DFT results

1. orthorhombic YBaTeSeH (space group Pmmm): HSE06 calculated energy gap 1.88 eV
2. tetragonal Cu2NbZrSi4 (space group P4mm), tantalum substitutional on zirconium, substituted fraction x = 1/4: HISS near-Fermi-level density of states (DOS, window half-width ≈ 0.4 eV) 0.152 states/eV per atom